Simulation summary

SrAgP [I4$_1$md, No. 109] was studied in r2SCAN, where its number of electrons in occupied 4d states per Ag atom equals 9.8, its VBM-referenced center of mass of the occupied Ag 4d partial DOS equals -5.29 eV, its number of electrons in occupied 3p states per P atom equals 4.6 and its VBM-referenced center of mass of the occupied P 3p partial DOS equals -2.45 eV. Pb2HgNpO6 [R3] was studied in r2SCAN, where its number of electrons in occupied 6d states per Np atom equals 1.7, its VBM-referenced center of mass of the occupied Np 6d partial DOS equals -3.98 eV, its number of electrons in occupied 5f states per Np atom equals 3.6, its VBM-referenced center of mass of the occupied Np 5f partial DOS equals -1.48 eV, its number of electrons in occupied 2p states per O atom equals 4.7 and its VBM-referenced center of mass of the occupied O 2p partial DOS equals -2.47 eV. Within r2SCAN, Hf$_4$CoGe [P4/mcc, No. 124] is found to have a number of electrons in occupied 4p states per Ge atom of 3.1 and a barycentre of the filled part of the Ge 4p band referenced to the Fermi energy of -3.18 eV. Within r2SCAN, Sc2Cu3Ga5 [Cmc21] is found to have a number of electrons in occupied 4p states per Ga atom of 2.4 and a barycentre of the filled part of the Ga 4p band referenced to the Fermi energy of -3.48 eV. BaAuSb2 [Cmcm] was studied in r2SCAN+rVV10, where its number of electrons in occupied 5p states per Ba atom equals 6.0, its barycentre of the filled part of the Ba 5p band referenced to the Fermi energy equals -14.02 eV, its number of electrons in occupied 5d states per Au atom equals 9.7, its barycentre of the filled part of the Au 5d band referenced to the Fermi energy equals -5.10 eV, its number of electrons in occupied 5s states per Sb atom equals 1.8 and its barycentre of the filled part of the Sb 5s band referenced to the Fermi energy equals -9.40 eV. Within r2SCAN, Sr5Al5Ge [P-6m2] is found to have a number of electrons in occupied 3p states per Al atom of 2.6, a barycentre of the filled part of the Al 3p band referenced to the Fermi energy of -2.29 eV, a number of electrons in occupied 4s states per Ge atom of 1.8, a barycentre of the filled part of the Ge 4s band referenced to the Fermi energy of -7.39 eV, a number of electrons in occupied 4p states per Ge atom of 4.1 and a barycentre of the filled part of the Ge 4p band referenced to the Fermi energy of -1.10 eV. MnRuPtAl [F$\bar{4}$3m, No. 216] was studied in r2SCAN, where its number of electrons in occupied 3p states per Al atom equals 2.3 and its barycentre of the filled part of the Al 3p band referenced to the Fermi energy equals -4.18 eV. Within r2SCAN+rVV10, C$_7$H$_7$Br [P2$_1$, No. 4] is found to have a number of electrons in occupied 2p states per C atom of 3.1, a number of electrons in occupied 1s states per H atom of 0.7, a VBM-referenced center of mass of the occupied H 1s partial DOS of -5.67 eV, a number of electrons in occupied 4p states per Br atom of 5.2 and a VBM-referenced center of mass of the occupied Br 4p partial DOS of -1.88 eV.